Computed values

formula, symmetry, system, method, remark, result
"one Sn atom on free-standing monolayer 1H-WSe2 with two Se vacancies, one in each face and as close as they can be", -, "where it lands, in a periodic sheet of 79 atoms", HSE06+rVV10 on r2SCAN+rVV10 geometries, -, highest occupied eigenvalue aligned to the electrostatic vacuum potential on the atom's side -5.13 eV; energy of the lowest unoccupied state referenced to the atom-side vacuum level -4.19 eV
CaPd5, P6/mmm, r2SCAN structure, HSE, -, "(ρ₀λ)_a, constant mean free path 13.2 ×10⁻¹⁶ Ω m²; product of bulk resistivity and electron mean free path for current along c, with constant mean free path 7.14 ×10⁻¹⁶ Ω m²; ratio λ/⟨σ⟩ of mean free path to direction-averaged conductivity (constant λ) 10.3 ×10⁻¹⁶ Ω m²"
0.25 ML O(hcp)/Ru(0001)-(2×2), -, "N atom (in C2H6N; bonded to 2 C, and to 2 Ru of the surface) of the adsorbed product of the step SiMe3(NMe2) → SiMe3* + NMe2*, coverage 0.99 per nm²", PBEsol ΔSCF on r2SCAN+rVV10 geometries, not checked against measurements; the product may have lower forms, "N 1s binding energy plus the adsorbate-free surface's work function, minus the 1s binding energy of N bonded to 2 C and one Si in gas-phase Me3SiNMe2 0.07 eV"
Ti(NH3)CpCl3 adsorbed on N/Ti-terminated TiN(100), -, -, r2SCAN+rVV10//rev-vdW-DF2, the same calculation in rev-vdW-DF2 missed its lab check, "reaction energy of formation from solid titanium and the gases CH4, HCl, NH3 and H2 -2.02 eV"